First-principles data

beta-silicon nitride, Nb_Si center, charge 0, spin 1/2, about Cs symmetry, nucleus: Nb with 5 N at 1.94 to 2.76 Å, part of the defect and with the most spin
functional: hybrid DFT (HSE06)
remark: transition-metal guests' couplings missed their lab check; the orbital term is left out, and may be large
axial ⁹³Nb hyperfine coupling b (A∥ = a + 2b): 84.1 MHz